Simulation summary

At the r2SCAN level, the (100) surface of BaMg4Si3 (barium magnesium silicide) in P4/mmm, #123 (top layer BaMg2Si, then Mg2Si2 and, on the other side, top layer Mg2Si2, then BaMg2Si) shows an average surface energy of 1.00 J/m^2 and a half the trace of the mean surface stress tensor (tensile positive) of 0.5 N/m.